DFT results

Task: estimate the DFT-r2SCAN result for BaMgTe2 (Pnma).
Answer: cell volume per atom 35.5 A^3/atom

Task: estimate the r²SCAN+rVV10 result for Sr3Pd2 (I4/mmm, tetragonal).
Answer: intraband plasma frequency for a-axis polarisation 3.12 eV, b-axis plasma energy ħω_p 3.12 eV, ωp,c 3.63 eV and ωp (maximum over directions) 3.63 eV

Task: estimate the DFT-r2SCAN result for MgNiP (Pnma, orthorhombic).
Answer: bulk modulus B0 128 GPa

Task: estimate the r²SCAN+rVV10 result for RbAu4Sb4 (P42/nmc).
Answer: net magnetization 0.00 μB per atom